DFT results

Fe1 Mg14 O32 Pb1 Si8 (P-1) by r²SCAN+U -> formation energy -3.00 eV per atom
C5 Nb3 Ti2 (Immm) by DFT (r2SCAN) -> formation energy -0.81 eV per atom